We ran DFT (r2SCAN) on silver indium selenide (AgInSe2) (Imma, orthorhombic) and found that its ρ is 7.031 g cm⁻³, its mean nearest-neighbour distance is 2.791 Å, its unit-cell edge length a is 7.939 Å, its unit-cell parameter b is 11.30 Å and its cell parameter along the c axis is 8.014 Å. In the lab, AgInSe2 (chalcopyrite, I-42d) shows a density of 5.81 g/cm³ (X-ray). When Sn3AuPd12 (P4/mmm, tetragonal) (-1% [001] uniaxial strain) is calculated with DFT (r2SCAN), the V/N is 16 Å^3/atom. We ran SCAN+rVV10 on Mn2V (Fd-3m, cubic) and found that its density of states N(E) averaged over approximately EF ± 0.2 eV is 1.469 states/eV per atom. When SnAu2BaSeS3 (P1, triclinic) is calculated with DFT (r2SCAN), the average electron effective mass is 0.41 m₀. We ran DFT (PBEsol) on CoAg4 (Ibam, orthorhombic) (+0.75% [100] uniaxial strain) and found that its unit-cell edge length a is 5.511 Å, its unit-cell parameter b is 12.42 Å, its cell parameter along the c axis is 4.639 Å, its ρ is 10.26 g cm⁻³, its mean nearest-neighbour distance is 2.584 Å and its d_min(Ag–first shell) is 2.594 Å. We ran MACE-MPA-0+D3(BJ) (machine-learned potential) on Ba3SiS (Imma, orthorhombic) and found that its K0 is 32 GPa. When graphite (carbon) (P6_3/mmc, hexagonal) (strained +1.5% in shear between [11-20] and [0001]) is calculated with r2SCAN+rVV10, the mean nearest-neighbour distance is 1.418 Å, the d_min(C–first shell) is 1.418 Å and the longest C bond length in the first coordination shell is 1.418 Å. When ordered SnSe0.75S0.25 (C2, monoclinic) is calculated with DFT (r2SCAN), the V/N is 28 Å^3/atom. When NiCaCl4 (I4/mcm, tetragonal) is calculated with AM05, the formation energy from the elements is -1.4 eV/atom. We ran SevenNet-l3i5 (machine-learned potential) on Sr2Ag2CoO2Se2 (I4/mmm) and found that its lowest optical-branch frequency at the BZ center (negative for an imaginary mode) is -76.50 1/cm. When W2Ir3Co3 (P-6m2) is calculated with PET-OMat-S (machine-learned potential), the formation energy from the elements is -0.2 eV/atom. When ordered Hf0.5Ti0.5Pd2 (Cmmm, orthorhombic) is calculated with DFT (PBEsol), the V/N is 16 Å^3/atom. When iridium tetrafluoride (IrF4) (Fdd2, orthorhombic) is calculated with SCAN (remark: doubtful: the smearing may have much effect on the result), the magnetic moment is 0.2 μB per atom. We ran EAM (force field) on Mg6Mo (Fm-3m, cubic) and found that its K0 is 52 GPa. When chalcopyrite-type zinc silicon phosphide ((110)-plane biaxial strain: -0.8%) is calculated with DFT (r2SCAN), the V/N is 19 Å^3/atom. When Hf2RuPdP2 (P-4m2) is calculated with DFT (r2SCAN), the formation energy from the elements is -0.9 eV/atom. We ran DFT (r2SCAN) on Si (C2/m) (+2.4% biaxial strain in the (010) plane) and found that its calculated electronic band gap is 0.7 eV. In the lab, unstrained Si (cubic, Fd-3m) shows a band gap of 1.12 eV (298 K). When Ir3Ca2As4 (P4mm, tetragonal) is calculated with MACE-MPA-0 (machine-learned potential) (remark: without LO-TO splitting), the highest optical phonon frequency at Γ is 225 1/cm. We ran BEEF-vdW on GeSi5 (P2/c, monoclinic) and found that its V/N is 21 Å^3/atom. We ran SevenNet-l3i5 (machine-learned potential) on NbK3O4 (I-42m, tetragonal) and found that its elastic stiffness c44 is 15.06 GPa, its Poisson's ratio νH in the Hill approximation is 0.357, its polycrystalline longitudinal sound velocity is 4.496 km s⁻¹, its polycrystalline shear wave velocity is 2.119 km s⁻¹ and its Debye temperature ΘD from the average sound velocity is 251.8 K. When Co6SnTeSe (I4mm) (spins ferromagnetic) is calculated with DFT (r2SCAN) (remark: doubtful), the formation energy from the elements is 0.1 eV/atom. When GaCu3 (Fm-3m, cubic) is calculated with hybrid DFT (HSE06), the formation energy from the elements is -0.1 eV/atom. We ran hybrid DFT (HSE06) on SnZrSSe3 (Cm, monoclinic) (remark: doubtful) and found that its calculated electronic band gap is 0.2 eV. We ran hybrid DFT (HSE06) on CsRbLiSb (P21/m) and found that its calculated electronic band gap is 1.6 eV. When NaF5 (I4_1/amd, tetragonal) (P = 10 GPa) is calculated with DFT (r2SCAN), the unit-cell edge length a is 5.334 Å, the cell parameter along the c axis is 9.050 Å, the ρ is 3.043 g cm⁻³, the mean nearest-neighbour distance is 1.747 Å, the d_min(Na–first shell) is 2.190 Å and the longest Na bond length in the first coordination shell is 2.190 Å. We ran PET-OMAD-S (machine-learned potential) on In2AlN3 (Cmc2_1, orthorhombic) and found that its V/N is 14 Å^3/atom. We ran hybrid DFT (HSE06) on TmCuGe (P63mc) (-1.2% uniaxial strain along [11-20]) and found that its magnetic moment is 0.7 μB per atom. We ran PET-OMat-S (machine-learned potential) on spinel Ge2SiN4 and found that its V/N is 10 Å^3/atom. When PbGa2Ir4Sr4Ge (I4mm, tetragonal) is calculated with DFT (r2SCAN), the density of states N(E) averaged over approximately EF ± 0.4 eV is 0.465 states/eV per atom. We ran RPA@r2SCAN on BSiSbN4 (R3, rhombohedral) and found that its formation energy from the elements is -0.3 eV/atom. We ran hybrid DFT (HSE06) on Ca4SrBaP4 (C2/m, monoclinic) and found that its V/N is 30 Å^3/atom. We ran DFT (r2SCAN) on EuAgTeF (P4/nmm) and found that its calculated electronic band gap is 0.2 eV.